Calculated properties

r2SCAN run on zirconium antimonide Zr₅Sb₄ (P6₃/mcm, No. 193) finished: axial thermal expansivity (1/a)(da/dT) at 300 K = 9.1 ppm/°C, linear thermal expansion coefficient α_b at 300 K = 9.1 ppm/°C, linear thermal expansion coefficient along the c axis at 300 K = 14.1 ppm/°C
r2SCAN+rVV10 run on Rb2AgVSe4 (Fddd), at 300 K finished: 50% thermal conductivity accumulation frequency = 24 cm⁻¹, 90% thermal conductivity accumulation frequency = 82 cm⁻¹